Simulation summary

Crystal  Symmetry  Theory  Remark  Energy of mixing from Sc2SeS and Y2SeS in the R3m structure [meV/atom]
YSc5Se3S3  Cm  LDA  doubtful: it includes the strain energy of another functional's geometry  19.60